Simulation summary

formula, system, method, remark, binding energy E_b of the fluorine 1s level with respect to the vacuum level of the surface without adsorbates (calibrated to one measured line) [eV]
"Si0.5Ge0.5(100), with OH on each dimer's Si and H on its Ge, on alternate sides of the row", "F atom (bonded to Ge of the surface; accepting an H bond from O) of reacted XeF2 (split into Xe (with no bond to the surface), F (on Ge) and F (on Si)), coverage 0.82 per nm²", r2SCAN ΔSCF on r2SCAN+rVV10 geometries, "its lab check passed, but had no case like this; one random arrangement of the alloy; other products may be lower", 688.94
fluorinated (-111) facet of m-HfO2 (θ_F = 18.3 nm⁻²), "surface F atom (bonded to Hf; 0.4 Å below the adsorbate-free surface's top heavy atom) beside intact adsorbed AlMe2Cl, coverage 0.76 per nm²", HSE06 ΔSCF on r2SCAN+rVV10 geometries, "its lab check passed, but had no case like this; the surface is metastable, as it has a lower form; a bond of the surface opens", 691.12